Simulation summary

Formula	Space group	Method	ħΩ_p [eV]	v_F,rms [×10⁶ m/s]	Spin-summed Fermi-level DOS [per eV per atom]	λ	λ_tr	Median phonon energy weighted by α_tr²F(ω)/ω [meV]
C15 ScAl2	Fd-3m, #227	r2SCAN	4.2	0.46	0.56	0.25	0.27	26